Crystal	Space group	Theory	m<sub>e</sub>* (∥ ab) [m0]	m<sub>e</sub>* along c [m0]
C<sub>8</sub>H<sub>9</sub>F<sub>8</sub>N<sub>4</sub>NiP	P4/nmm, No. 129	r2SCAN+rVV10	3.3	19